DFT results

DFT (PBEsol) predicts that Sc3Al in P63/mmc (remark: doubtful: it includes the strain energy of another functional's geometry) has an E_f of -0.3 eV atom⁻¹.

DFT (PBE) predicts that Ba2Sn in Pnma (+4.5% uniaxial strain along [001]) (remark: doubtful: the gap is so narrow that the bands may be crossed or inverted) has a calculated band gap of 0.0 eV.

DFT (PBE) gives Zn4InGaO7 in P63/mmc (+2.4% biaxial strain in the (0001) plane, other dimensions held) a total energy per atom referenced to zero strain of 13.38 meV/atom and a mean in-plane stress σ∥ (positive = tensile) of 6.872 GPa.

MEAM (force field) predicts that orthorhombic CoFeNi₂ in Pmm2 (ε_biax = -1% in the (001) plane) has a cell volume per atom of 11 Å3/atom.